H-covered 4H-SiC(0001) with bilayer steps, apart from the reacting sites, reaction NH3(g) → NH2* + H* (dissociative adsorption) at two neighbouring atoms of a step's edge (bare C and bare C), periodic surface cell, 2.62 nm² by r2SCAN+rVV10 → r(N-C), bond formed, in the product geometry 1.50 Å, r(H-C), bond formed, in the product geometry 1.10 Å